DFT results

crystal, case, method, remark, shortest bond from adsorbate N to surface Mo [Å]
DMATMS/Mo(110) adsorption system with a bare substrate surface, "molecular adsorption, coverage 0.89 nm⁻²", rev-vdW-DF2, "at best metastable, as a reacted form is lower in r2SCAN+rVV10", 2.44